| Formula | Symmetry | System | Theory | Remark | Result |
|---|---|---|---|---|---|
| 4H-silicon carbide | P6$_3$mc, hexagonal | S at the Si position, quasi-cubic Si site, spin moment 1 μB in charge state -1 and 0 μB in charge state -2 | HISS | such values missed their lab check | vertical photoionisation energy for electron release from charge state -2 0.75 eV; vertical transition energy for radiative hole capture, initial charge state -2 2.93 eV |
| an NbOI2-type monolayer of NbOI2 | - | relaxed from a polar start | HSE06 on r2SCAN+rVV10 geometries | not checked against measurements | absolute Γ-point VBM position (referenced to the vacuum above) -5.928 eV; E$_{CBM}$(Y) − E$_{vac}$ (top side) -4.158 eV |
| amorphous In-Ga-Zn oxide (In:Ga:Zn = 1:3:6) | - | Ga atom (neighbours O at 1.82, 1.82 and 1.82 Å; nearest metal Zn at 2.97 Å; 1.83 Å from the defect) with the most spin in its sphere at an O vacancy (charge +1; the missing O was bonded to 1 Ga and 3 Zn; nearest metals Ga at 1.8 Å, Zn at 1.9 Å, Zn at 2.3 Å, Zn at 2.7 Å and Zn at 3.0 Å) | LAK on r2SCAN geometries | not checked against measurements; a learned potential made the glass; the isotropic part lacks core polarization; this form is never the stable one in HSE06 | isotropic average Tr(A)/3 of the ⁶⁹Ga hyperfine tensor 1081 MHz; ⁶⁹Ga hyperfine tensor eigenvalue closest to zero 1018 MHz; principal value of A(⁶⁹Ga) with the second-largest magnitude 1020 MHz; gallium-69 principal hyperfine parameter A of largest magnitude 1205 MHz |
| thermal atomic layer deposition of RuAl from RuH$_2$(PF$_3$)$_4$ followed by Al(C$_2$H$_5$)$_3$ on the Al-terminated RuAl(100) surface | - | doses: 10 Pa for 2 s then 100 Pa for 10 s, with 5 s purges | a mean-field microkinetic model on RPBE//rev-vdW-DF2 (worse than guessing on published processes) | this model missed its lab check; growth from the precursor alone may be false; no growth of RuAl; that may be false, as this functional puts deposition too far uphill | net growth per cycle of aluminum at a deposition temperature of 400 °C 0.00 atoms/nm²; net growth per cycle of ruthenium at a deposition temperature of 400 °C 0.00 atoms/nm² |
| bare Ru(0001) | - | reaction [C5H14NSi]* + SiH2(NEt2)2 → NEt2* + [C5H14NSi]SiH2(NEt2)* (SiH2(NEt2)2 = bis(diethylamino)silane) at a full inhibitor layer of (dimethylamino)trimethylsilane (bound by SiMe3(NMe2) → SiC5H14N* + ½ H2; 1.9 per nm²), 1.57 nm² cell, gas at 10 Pa | transition-state theory on r2SCAN+rVV10 | not checked against measurements; from a constrained structure, not a true saddle; the final products' energy is unknown; with estimated vibrations | base-10 logarithm of the per-site net rate in s⁻¹ at 150 °C, assuming no competing reactions -38.2; base-10 logarithm of the per-site net rate in s⁻¹ at 250 °C, assuming no competing reactions -31.6; base-10 logarithm of the per-site net rate in s⁻¹ at 350 °C, assuming no competing reactions -27.1 |
| gaseous ReO(NMe2)⁻ | - | doublet, anion of: (dimethylamido)oxorhenium | ωB97X-D3(BJ) | - | zero point energy (ZPE) 2.281 eV |
| the gas-phase dissociative electron attachment e⁻ + InMePh → InMe + Ph⁻ | - | - | B2GP-PLYP-D3(BJ)//ωB97X-D3(BJ) | not checked against measurements | E$_{th}$ (thermochemical, 0 K) 0.52 eV |
| amorphous In-Ga-Zn oxide (In:Ga:Zn = 3:2:1) | - | O atom (bonded to 3 In; to 4 In without the defect; 3.95 Å from the defect) at an O vacancy (charge 0; the missing O was bonded to 2 In and 2 Ga; nearest metals In at 1.9 Å, Ga at 2.2 Å, In at 2.3 Å, Ga at 2.4 Å and In at 2.9 Å) | DFT-r2SCAN | not checked against measurements; a learned potential made the glass; with the core hole its sign may differ | initial-state O 1s core-level binding energy shift relative to the O average in the defect-free film -0.36 eV; initial-state O 1s core-level binding energy shift relative to the same atom in the defect-free structure -0.23 eV |
| the reaction Co(CH3C(O)CHC(CH2)O)(acac)* → Co(acac)* + CH3C(O)CHC(CH2)O* on Co/Si-terminated CoSi(100) | - | acac: acetylacetonate | RPBE//rev-vdW-DF2 | this method puts whole depositions too far uphill | ΔE$_{rxn}$ (species adsorbed separately) -0.84 eV |
| Ir(111) + 3.9 Br nm⁻² (terrace) | - | etch step *IrBr2 + *Br → IrBr3(g) (the Ir is an adatom, and takes Br from the terrace), surface unit cell of 1.02 nm² | r2SCAN+rVV10 | not checked against measurements; the open-shell product is less sure | reaction energy to the separated products 4.97 eV; desorption energy (E$_{des}$) of the gas-phase product 4.90 eV |
| CaF2-type nickel disilicide | - | Sb at the Si position | DFT-r2SCAN | not checked against measurements | triply degenerate eigenvalue of the elastic dipole tensor (> 0 for dilatation of the crystal) 14.3 eV |
| gas-phase ligand exchange Ir(acac)(CO)2 + Zn(C2H5)2 → Ir(C2H5)(CO)2 + Zn(C2H5)(acac) | - | acac: acetylacetonate | ωB97X-D3(BJ) | - | length of the newly formed Ir–C bond in the first product 2.08 Å; Ir–C Mayer bond order in the first product (new bond) 0.79; q$_{Hirshfeld}$(Ir) in product 1 -0.02 e; interatomic distance R(Zn-O) of the newly created bond in the second product 1.95 Å; Mayer bond order of the new Zn-O bond in the second product 1.01; Hirshfeld (stockholder) charge on the second product's Zn atom 0.51 e |